DFT results

the reaction H2* → 2 H* on Ru(0001) precovered with 2.5 chd per nm² (1.59 nm² cell, chd: 1,3-cyclohexadiene) was studied in rev-vdW-DF2 (remark: this method missed its lab check on clean surfaces' barriers), where its reverse activation barrier from the separately adsorbed products equals 0.74 eV and its transition-state energy relative to the gas-phase reactant equals -0.27 eV. Within optB88-vdW//rev-vdW-DF2, loss of one H atom from adsorbed CH₃CH₂CH₂ to the surface, forming CH₃CH₂CH* and H*, on Si-terminated MoSi₂(112) in the tetragonal phase (remark: the same calculation in rev-vdW-DF2 missed its lab check; the barrier may be too low, as DFT didn't follow the whole path) is found to have a forward barrier E_a,fwd, referenced to the adsorbed reactant of 1.52 eV. Within optB86b-vdW on r2SCAN geometries, Si on Ti's site in Ti2AlN (P63/mmc) (remark: not checked against measurements) is found to have a solution energy of Si relative to bulk Si and bulk Ti of 3.65 eV. An O atom (bonded to 4 In; 3.96 Å from the defect) at interstitial H (charge -1; as a hydroxyl; nearest metals Zn at 2.4 Å, Zn at 2.4 Å, Ga at 2.5 Å, Zn at 2.6 Å and Ga at 2.8 Å) in a-InGaZnO (In:Ga:Zn = 4:2:3) was studied in HSE06 on r2SCAN geometries (remark: such values missed their lab check; a learned potential made the glass; it may ionize in a larger cell; metals trap two of the electrons, and in HSE06 such forms are almost never as stable as charge +1), where its ¹⁷O quadrupole coupling C_Q (eQV_zz/h) equals 2.91 MHz. An In atom (bonded to 6 O; 3.82 Å from the defect) at interstitial H (charge -1; as H on metal; nearest metals In at 1.8 Å, In at 1.8 Å, In at 3.2 Å, In at 3.3 Å and In at 3.5 Å) in a-InGaZnO (In:Ga:Zn = 10:1:1) was studied in r²SCAN (remark: not checked against measurements; a learned potential made the glass; usually not the lowest form at this charge; includes a lasting rearrangement of the glass; without the cell's charged background, about 0.2 eV higher per unit of positive charge; with the core hole its sign may differ), where its ΔE_B(In 1s, initial state) with respect to the pristine-film In average equals -0.27 eV and its initial-state contribution to the In 1s binding energy shift, referenced to the same atom with no defect present equals -0.29 eV. A Ga atom (neighbours O at 1.81, 1.84, 1.86 and 1.87 Å; nearest metal Zn at 2.88 Å) in InGaZnO₄ (amorphous, low density, 5.53 g/cm³) (quenched structure 4, no defects) was studied in HSE06 ΔSCF on r2SCAN geometries (remark: not checked against measurements; a learned potential made the glass), where its gallium 2p core-level binding energy minus its mean value in the film without defects equals -0.35 eV. Within r2SCAN+rVV10, a shorted capacitor of wurtzite Al0.67Sc0.33N (0001) between Mo(110) electrodes (8 cation planes thick, ordered alloy with zigzag chains of the rarer cation, bcc Mo strained to fit the film, abrupt single-domain model, with 1 N added for each outermost cation at its top interface, polarized away from the top interface) (remark: the same calculation in HSE06 missed its lab check; an electrode reconstructed) is found to have an electron Schottky barrier height with polarization pointing away from the interface of 2.13 eV, an electron SBH at the interface on the head side of the polarization vector of 1.31 eV, a depth of the valence-band maximum below the electrode Fermi level (P away from the interface) of 1.02 eV and a hole barrier height for polarization directed toward the interface of 1.84 eV. NbSi₂ (niobium disilicide) (P6₂22, No. 180) was studied in PBEsol + non-self-consistent spin-orbit coupling on rescaled r2SCAN geometries, where its bulk density of states at the Fermi energy equals 0.354 states/(eV atom). the gas-phase dissociative electron attachment e⁻ + Mo(NtBu)2(NH2) → Mo(NtBu)2⁻ + NH2 was studied in PBE0-D3(BJ)//ωB97X-D3(BJ) (remark: not checked against measurements), where its thermodynamic threshold energy at 0 K equals 2.67 eV. An In atom (bonded to 5 O; 3.61 Å from the defect) at interstitial H (charge -1; as H on metal; nearest metals Zn at 1.7 Å, In at 1.9 Å, In at 2.9 Å, Zn at 3.1 Å and In at 3.5 Å) in a-InGaZnO (In:Ga:Zn = 5:1:3) was studied in r²SCAN (remark: not checked against measurements; a learned potential made the glass; usually not the lowest form at this charge; includes a lasting rearrangement of the glass; without the cell's charged background, about 0.2 eV higher per unit of positive charge; with the core hole its sign may differ), where its ΔE_B(In 1s, initial state) with respect to the pristine-film In average equals 0.31 eV and its initial-state contribution to the In 1s binding energy shift, referenced to the same atom with no defect present equals 0.12 eV. The initial uptake of tricarbonyl(trimethylenemethane)ruthenium after the inhibitor trimethylamine (100 Pa; a full layer wherever it stays) on bare Ru(0001) versus methylated amorphous SiO2 (a model of SiOCH), with 2.8 Si-CH3 and 1.4 OH per nm² (precursor at 10 Pa) was studied in transition-state theory on r2SCAN+rVV10 (no better than guessing on published processes) (remark: this method missed its lab check on sticking probabilities; first steps on ideal surfaces, not a film's selectivity; one patch of a glass that a learned potential made; the limits are for a further step that takes 1 s or no time; the slab may have a lower form; this approach missed its lab check on selectivity; uptake on Ru(0001) is rough; uptake on SiOCH may be too low), where its lower bound on the orders of magnitude by which uptake is faster on Ru(0001) than on SiOCH at 250 °C equals -0.1, its lower bound on the orders of magnitude by which uptake is faster on Ru(0001) than on SiOCH at 350 °C equals -0.2, its upper limit of log10 of the uptake rate on Ru(0001) over that on SiOCH at 250 °C equals 1.3 and its upper limit of log10 of the uptake rate on Ru(0001) over that on SiOCH at 350 °C equals 3.1. Within HSE06-D3(BJ)//r2SCAN+rVV10, the reaction Ru(cymene)(chd) → Ru(cymene)* + chd (Ru(cymene)(chd) = (1,3-cyclohexadiene)(p-cymene)ruthenium) on W native oxide, modeled as a-WO₃ with 4.1 OH/nm² (supercell area of 1.46 nm²) (remark: r2SCAN+rVV10 missed its lab check on barriers; a lower path may exist; an electron probably moves on adsorption; from a constrained structure, not a true saddle; its electronic state is in doubt; one patch of a glass that a learned potential made; the adsorbed molecule is an ion) is found to have an E_a from the adsorbed state of 2.15 eV. Within DD-RSH-CAM, S on N's site in InAl7N8 (Cm) (an ordered alloy, on the 2a site with 4 Al neighbours at a mean 1.94 Å) is found to have a nearest-neighbor S-Al distance (charge state +1) of 2.26 Å and a S dopant offset from the lattice site at q = +1 of 0.07 Å. An O atom (neighbours Ga at 1.82 Å (which has 4 O), Ga at 1.86 Å (5 O), Ga at 2.29 Å (5 O); 2.46 Å from the defect) at an O vacancy (charge +1; the missing O was bonded to 3 Ga; nearest metals Ga at 1.7 Å, Ga at 2.0 Å, Ga at 2.8 Å, Ga at 3.1 Å and Ga at 3.4 Å) in amorphous Ga2O3 was studied in LAK on r2SCAN geometries (remark: not checked against measurements; a learned potential made the glass; it may ionize in a larger cell; this form is never the stable one in HSE06), where its ¹⁷O a_iso equals -73.4 MHz, its ¹⁷O hyperfine principal value (smallest in magnitude) equals -65.9 MHz, its principal ¹⁷O HFCC (middle in magnitude) equals -66.4 MHz and its largest-magnitude principal value of the ¹⁷O hyperfine tensor equals -87.8 MHz. NH on Se's site in free-standing monolayer 1T-PtSe2 was studied in HSE06 (remark: a hybrid suits the metal reservoir poorly; a lower bound, as the guest's own compounds aren't counted; not checked against measurements), where its charge-neutral formation energy, Pt-rich limit, with N₂ and H₂ molecules as the N and H references equals 0.82 eV and its charge-neutral formation energy, Se-rich limit, with N₂ and H₂ molecules as the N and H references equals 1.60 eV. Randomly distributed N interstitials in Rh (metallic rhodium) (Fm3̄m, No. 225) (5.8 defects per 100 lattice sites) was studied in PBEsol, where its closest N···N contact equals 2.83 Å, its shortest N–Rh distance equals 1.93 Å and its closest Rh···Rh contact equals 2.57 Å. the gas-phase ion-pair formation e⁻ + ZnCl(StBu) → ZnCl⁻ + StBu⁺ (rearranged) + e⁻ was studied in B2GP-PLYP-D3(BJ)//ωB97X-D3(BJ) (remark: not checked against measurements), where its thermodynamic threshold energy at 0 K equals 7.63 eV. Mo on Ta's site in ferroelectric LiTaO3 (R3c) was studied in HSE06 (remark: this charge state isn't settled), where its nearest-neighbor Mo-O distance (charge state -2) equals 2.06 Å, its Mo dopant offset from the lattice site at q = -2 equals 0.09 Å, its nearest-neighbor Mo-O distance (charge state -3) equals 2.06 Å and its Mo dopant offset from the lattice site at q = -3 equals 0.09 Å. an isolated pair of neutral B and Co atoms (lowest electronic state found, head-on collision, by centre-of-mass energy) was studied in scalar-relativistic LDA (remark: not checked against measurements), where its r_min(E = 1000 eV) equals 0.3143 Å and its r_min(E = 3000 eV) equals 0.1937 Å. wurtzite ZnO:Si with 4.17% cation-site substitution and 4.17% of cation sites vacant for charge compensation (zero external stress, random alloy modelled by one Zn₄₄Si₂O₄₈ SQS, no domain walls) was studied in LDA (remark: not checked against measurements), where its elastic modulus C11 equals 192 GPa, its elastic modulus C12 equals 115 GPa, its elastic modulus C13 equals 102 GPa, its elastic modulus C33 equals 210 GPa and its elastic modulus C44 equals 36 GPa. A F_O center in α-aluminium oxide (R3̄c, No. 167) (charge 0, spin 1/2, about C2 symmetry, nucleus: O with 4 Al at 1.82 to 2.03 Å, 1.99 Å from the atom with the most spin, mean of 2 alike) was studied in PBEsol on HSE06 geometries (remark: this charge is never the stable one), where its a_iso(¹⁷O) equals -143 MHz, its anisotropic ¹⁷O hyperfine coupling constant b (A∥ = a + 2b) equals -8.00 MHz, its ¹⁷O C_Q equals 2.16 MHz and its ∫(ρ↑ − ρ↓) dV over the atom's Voronoi cell equals 0.077 electrons. the gas-phase dissociative ionization e⁻ + RhCp(PF3) → RhCp + PF3⁺ + 2 e⁻ was studied in r2SCAN-D4//ωB97X-D3(BJ) (remark: not checked against measurements; a ground state's spin is unsure), where its thermodynamic threshold energy at 0 K equals 13.19 eV. The aluminum–vacancy pair moving on the tantalum sublattice in bcc tantalum metal (path: the lowest for long-range travel) was studied in RPBE (remark: a rival form or path lies close; the same calculation in PBEsol missed its lab check), where its lowest principal value of the elastic dipole difference, saddle point minus orientation-averaged ground state (positive = expansive) equals -2.7 eV, its intermediate principal value of the saddle-point elastic dipole tensor relative to the orientation-averaged ground state (positive = expansive) equals 2.2 eV and its maximum eigenvalue of the elastic dipole difference P_saddle − ⟨P_gs⟩, with ⟨ ⟩ the average over orientations (positive = expansive) equals 2.5 eV. Within r2SCAN on r2SCAN+rVV10 geometries, a surface Cl atom (bonded to Hf of the adsorbate; 2.1 Å above the adsorbate-free surface's top heavy atom) beside reacted HfF4 (turned into ClF4Hf (with Cl from the slab, on Si)) on Si(100)-(2×1) with the dangling bond of every dimer atom saturated by one Cl (θ = 0.85 nm⁻²) (remark: other products may be lower) is found to have a Cl Bader charge (ground state) of -0.61 e and a q_Bader(Cl) with the core hole (hole charge included) of 0.12 e. Within a mean-field microkinetic model on rev-vdW-DF2 (worse than guessing on published processes), the CoSi film grown by thermal ALD from sequential CoCl₂ and Si₃H₈ exposures, in that order, on Co/Si-terminated CoSi(100) (doses: 10 Pa for 2 s then 100 Pa for 10 s, with 5 s purges) (remark: this model missed its lab check; growth from the precursor alone may be false; some by-products' volatility is assumed; self-limited growth, off the film's composition; the amount may depend on the film's assumed reach) is found to have a net growth per cycle (GPC) of Co at 300 °C of 19 atoms/nm² and a net growth per cycle (GPC) of Si at 300 °C of 39 atoms/nm². Within r2SCAN-D4//ωB97X-D3(BJ), gaseous ZrCl(OMe) (name: chloro(methoxo)zirconium) (remark: not checked against measurements; a ground state's spin is unsure) is found to have an adiabatic IE of 6.41 eV, a vertical first electron affinity of 0.74 eV and an AEA of 0.77 eV. Within r2SCAN ΔSCF, As on C's site next to interstitial H in C (Fd-3m) (charge 0, atom: C with 3 C at 1.49 to 1.55 Å and 1 As at 1.79 Å, 1.8 Å from the defect) (remark: such values missed their lab check) is found to have a C 1s core-level shift relative to the perfect crystal of -1.04 eV, a C 1s BE shift due to initial-state effects, relative to the perfect lattice of -0.77 eV and a final-state contribution to the C 1s core-level shift relative to the perfect crystal of -0.27 eV. Within B2GP-PLYP-D3(BJ)//ωB97X-D3(BJ), gaseous PO(OH) (name: hydroxooxophosphorus) (remark: not checked against measurements) is found to have a vertical ionisation energy (VIE) of 11.36 eV, an adiabatic IE of 10.93 eV, an AEA of 0.30 eV and a first VDE of the corresponding monoanion of 0.55 eV. Within B2GP-PLYP-D3(BJ)//ωB97X-D3(BJ), gaseous SeCl4 (name: selenium tetrachloride) (remark: not checked against measurements) is found to have a vertical ionisation energy (VIE) of 10.39 eV, an ionization energy (adiabatic, cation in loosely held pieces) of 9.67 eV, a vertical first electron affinity of 2.02 eV and a first VDE of the corresponding monoanion of 4.71 eV. Within r2SCAN + harmonic transition-state theory, a regular Ga-O bond near the interface of amorphous Al2O3 on β-Ga2O3(-201) (1.8 Å into the β-Ga2O3 from interface 1, total charge 0, reaction: Ga-O + H2 → Ga-H + H-O) (remark: one path at one site in one model; an end point may not be fully relaxed; the reactants have a lower arrangement; only H's modes are counted; no tunnelling; not checked against measurements) is found to have a forward-rate isotope ratio, H over D, at T = 125 °C of 2.2 and a forward-rate isotope ratio, H over D, at T = 400 °C of 1.9. The etch step *Ga + *AsH2 + HCl(g) → *Ga-Cl + AsH3(g) (HCl turning AsH2 into AsH3; once the site has reacted with 1 HCl) on GaAs(110), with one OH on each top Ga and one H on each top As (cell area 1.35 nm²) was studied in RPBE//r2SCAN+rVV10 (remark: not checked against measurements; a barrierless path may exist; a higher saddle may lie on the way; a lower path may exist; a surface atom is also pulled from its site; the saddle covers only a later part of the step; the saddle covers only part of the step; the surface is metastable, as it has a lower form), where its reverse activation energy from the adsorbed products equals 0.22 eV. Within B2GP-PLYP-D3(BJ)//ωB97X-D3(BJ), the gas-phase dissociative ionization e⁻ + InCl2(NEtMe) → InCl(NEtMe)⁺ (rearranged) + Cl + 2 e⁻ (remark: not checked against measurements) is found to have a thermodynamic threshold energy at 0 K of 10.58 eV.